single S atom adsorbed on Ni(100); RPBE; distance to the nearest Ni atom (at the easiest hop's saddle): 2.10 Å; height above the clean surface's outermost atom (at the easiest hop's saddle): 1.70 Å; Bader charge (at the easiest hop's saddle): -0.49 e; magnitude of its Hirshfeld spin moment (at the easiest hop's saddle): 0.16 μB